Calculations on L10 NiCu(110) (7.1 Å film) with DFT-r2SCAN yield a theoretical band gap Eg of 0.0 eV. Calculations on a neutral In-on-Al antisite (site 1 of 3) in Al3InP2Sb2 (P1) (32-atom cell, from the pure elements) with DFT-PBE yield a formation energy of 0.5 eV.